* ruthenium monosilicide (space group Pm-3m), In-on-Ru substitution: r²SCAN (remark: not checked against measurements; may not be converged with the cell's size) dissolution energy of In with elemental bulk In and Ru as reference states 5.62 eV
* titanium silicon carbide (space group P6_3/mmc), Sb-on-C substitution: optB86b-vdW on r2SCAN geometries (remark: not checked against measurements) defect formation energy of dissolved Sb, carbon chemical potential from diamond, Sb from its bulk 6.62 eV
* bismuth interstitial in amorphous Hf41Si11N48, relaxed from the largest voids, mean over sites: RPBE on r2SCAN geometries (remark: not checked against measurements; a learned potential made the glass) solution energy referenced to bulk Bi 2.18 eV
* palladium silicide (space group P-62m), Y-on-Si substitution, the lowest of the inequivalent sites: optB86b-vdW on r2SCAN geometries (remark: not checked against measurements) dissolution energy of Y with elemental bulk Y and Si as reference states 0.17 eV
* CoSi (space group P213), interstitial I, most stable site, I takes a site of Si and pushes that atom out, I next to 6 Co and 7 Si, one Si atom moved from its own site to a site of Co, host Co displaced off the lattice sites, I taken from HI with release of H2: r²SCAN (remark: not checked against measurements; the small cell strains the interstitial, raising its energy) heat of solution without zero-point correction 12.36 eV, E_sol (with ZPE) 12.39 eV
* non-crystalline MgAl2O4, one Ar atom, at one cell's lowest site, centred 2.42 Å from the nearest atom of the undisturbed glass, closest contact Ar to O 2.67 Å: PBE0-D3(BJ) on r2SCAN+rVV10 geometries (remark: not checked against measurements; a learned potential made the glass; bonds of the glass change) solution energy E_sol (gas-phase reference, negative = bound) 1.39 eV
* rhodium aluminide (space group Pm-3m), Os-on-Rh substitution: PBEsol on r2SCAN geometries (remark: not checked against measurements) dissolution energy of Os with elemental bulk Os and Rh as reference states 1.07 eV
* TiC (space group Fm-3m), Fe on Ti's site: RPBE on r2SCAN geometries (remark: not checked against measurements) dissolution energy of Fe with elemental bulk Fe and Ti as reference states 3.45 eV
* TiAl3 (space group I4/mmm), K on Ti's site, rich limits set by the pure elements or spontaneous vacancies, ignoring other compounds: RPBE on r2SCAN geometries (remark: not checked against measurements) solution energy of K under Ti-rich conditions, relative to bulk K 5.20 eV, solution energy of K under Al-rich conditions, relative to bulk K 3.65 eV
* tungsten interstitial in amorphous GeSe, charge +1, Fermi level at mid-gap, mean over cells' lowest sites: DD-PBE0 on r2SCAN geometries (remark: not checked against measurements; a learned potential made the glass) E_sol (ref. free W atom) -6.90 eV
* molybdenum monocarbide (space group P-6m2), Cd-on-Mo substitution, rich limits set by the pure elements or spontaneous vacancies, ignoring other compounds: r²SCAN (remark: not checked against measurements) solution energy of Cd under Mo-rich conditions, relative to bulk Cd 5.40 eV, solution energy of Cd under C-rich conditions, relative to bulk Cd 4.97 eV
* niobium nitride (space group P-6m2), V_N–C complex, C next to 6 Nb and 2 N, including the vacancy's formation, C taken from CH4 with release of H2, removed N referred to the pure element: PBEsol on rescaled r2SCAN geometries (remark: not checked against measurements) heat of solution without zero-point correction 3.12 eV, dissolution energy with r2SCAN zero-point correction 2.59 eV